monoclinic P21/c Hf0.5Zr0.5O2 with 3.12% Mg substitution on the cation sublattice and, on the O sublattice, 1.56% charge-compensating plus 3.12% uncompensated vacancies, fully relaxed Zr16Hf15MgO61 supercell, one special quasi-random structure / r²SCAN+rVV10 (remark: not checked against measurements) / shortest edge of the pseudocubic cell 5.107 Å / middle edge of the pseudocubic cell 5.188 Å / longest edge of the pseudocubic cell 5.276 Å
O-deficient t-HfO2 (P42/nmc) with 1.56% of O sites vacant and uncompensated, coherent with the polar phase's (111) plane at 0% biaxial strain, in its own energetically preferred orientation, Hf32O63 simulation cell / PBEsol (remark: not checked against measurements) / shortest edge of the pseudocubic cell 5.039 Å / middle edge of the pseudocubic cell 5.040 Å / longest edge of the pseudocubic cell 5.172 Å
Y-doped polar orthorhombic ZrO2 (Pca2₁) with Y on 6.25% of cation sites and charge-compensating vacancies on 1.56% of O sites, epitaxially strained to the (111) plane of the polar phase at +1% biaxial strain, in its own lowest-energy orientation, single Zr30Y2O63 SQS / LDA (remark: not checked against measurements) / shortest edge of the pseudocubic cell 5.052 Å / middle edge of the pseudocubic cell 5.079 Å / longest edge of the pseudocubic cell 5.236 Å
HfO2 in the tetragonal P42/nmc structure with Ca replacing 3.12% of the cations, charge-balanced by vacancies on 1.56% of the O sites, fully relaxed Hf31CaO63 supercell, one special quasi-random structure / HSE06 (remark: not checked against measurements; the tetragonal cell is distorted, and is tetragonal only on average) / shortest edge of the pseudocubic cell 5.073 Å / middle edge of the pseudocubic cell 5.088 Å / longest edge of the pseudocubic cell 5.198 Å
Sc-doped polar orthorhombic Hf0.5Zr0.5O2 (Pca2₁) with Sc on 6.25% of cation sites and charge-compensating vacancies on 1.56% of O sites, epitaxially strained to the (111) plane of the polar phase at +1% biaxial strain, in its own lowest-energy orientation, single Hf15Zr15Sc2O63 SQS / r²SCAN+rVV10 (remark: not checked against measurements) / shortest edge of the pseudocubic cell 5.056 Å / middle edge of the pseudocubic cell 5.097 Å / longest edge of the pseudocubic cell 5.260 Å
O-deficient, Ba-doped monoclinic ZrO2 (P21/c), 3.12% of cation sites holding Ba and 1.56% of O sites empty for charge neutrality, epitaxially strained to the (001) plane of the polar phase at -1% biaxial strain, in its own lowest-energy orientation, single Zr31BaO63 SQS / r²SCAN+rVV10 (remark: not checked against measurements) / shortest edge of the pseudocubic cell 5.012 Å / middle edge of the pseudocubic cell 5.238 Å / longest edge of the pseudocubic cell 5.323 Å
antipolar o-HfO2 (Pbca), pinned to the (111) surface mesh of the polar phase at -3% biaxial strain, own lowest-energy film orientation / PBEsol (remark: not checked against measurements) / shortest edge of the pseudocubic cell 4.943 Å / middle edge of the pseudocubic cell 4.994 Å / longest edge of the pseudocubic cell 5.160 Å
t-HfO2 (space group P42/nmc) co-doped with 12.5% Al and 6.25% Si on cation sites plus 3.12% compensating V_O per O site, fully relaxed Hf26Al4Si2O62 supercell, one special quasi-random structure / r²SCAN+rVV10 (remark: not checked against measurements; the tetragonal cell is distorted, and is tetragonal only on average) / shortest edge of the pseudocubic cell 4.990 Å / middle edge of the pseudocubic cell 5.009 Å / longest edge of the pseudocubic cell 5.182 Å
O-deficient, Sm-doped monoclinic HfO2 (P21/c), 6.25% of cation sites holding Sm and 1.56% of O sites empty for charge neutrality, fully relaxed Hf30Sm2O63 supercell, one special quasi-random structure / LDA (remark: not checked against measurements) / shortest edge of the pseudocubic cell 5.095 Å / middle edge of the pseudocubic cell 5.154 Å / longest edge of the pseudocubic cell 5.252 Å
tetragonal (P42/nmc) ZrO2 with Ge on 6.25% of the cation sites, clamped to the polar phase's (001) plane at -3% biaxial strain, in its own lowest orientation, one quasi-random Zr30Ge2O64 cell / r²SCAN+rVV10 (remark: not checked against measurements) / shortest edge of the pseudocubic cell 4.891 Å / middle edge of the pseudocubic cell 5.137 Å / longest edge of the pseudocubic cell 5.269 Å
antipolar orthorhombic (Pbca) Hf0.5Zr0.5O2 with S on 3.12% of the anion sites, fully relaxed Hf16Zr16O62S2 supercell, one special quasi-random structure / r2SCAN (remark: not checked against measurements) / shortest edge of the pseudocubic cell 5.054 Å / middle edge of the pseudocubic cell 5.105 Å / longest edge of the pseudocubic cell 5.291 Å
P21/c HfO2 with 6.25% of the cations replaced by Sn, epitaxially strained to the (111) plane of the polar phase at +2% biaxial strain, in its own lowest-energy orientation, single Hf30Sn2O64 SQS / PBEsol (remark: not checked against measurements) / shortest edge of the pseudocubic cell 4.932 Å / middle edge of the pseudocubic cell 5.101 Å / longest edge of the pseudocubic cell 5.298 Å